DFT results

## Ag2SrSeTe [P3m1], (10-10) in-plane biaxial strain of -1.5%
DFT-HSE06 results
lattice constant c: 7.375 Å
density: 6.312 g/cm³
mean distance to the nearest neighbour: 2.853 Å
shortest distance from Te to its first shell of neighbours: 2.835 Å
longest distance from Te to its first shell of neighbours: 2.845 Å
strain normal to the (10-10) plane: 1.310 %

## In3LiP2Te2 [P-4m2]
DFT-PBEsol results
remark: doubtful
lattice constant c: 12.48 Å
mean distance from the Li site to its 4 nearest neighbours: 2.694 Å

## rhombohedral NbKO3 [R3m], (10-10) in-plane biaxial strain of -1%
DFT-PBEsol results
lattice constant c: 6.875 Å
density: 4.703 g/cm³
mean distance to the nearest neighbour: 2.070 Å
shortest distance from O to its first shell of neighbours: 1.875 Å
longest distance from O to its first shell of neighbours: 2.166 Å
strain normal to the (10-10) plane: 1.113 %
measured: unstrained NbKO3 (Amm2): density 4.59 g/cm³ (298 K)

## LaPtAlO6 [P312], -1% biaxial strain in the (10-10) plane
DFT-r2SCAN results
lattice constant c: 5.161 Å
density: 6.595 g/cm³
mean distance to the nearest neighbour: 1.956 Å
shortest distance from La to its first shell of neighbours: 2.407 Å
longest distance from La to its first shell of neighbours: 2.429 Å
strain normal to the (10-10) plane: 0.952 %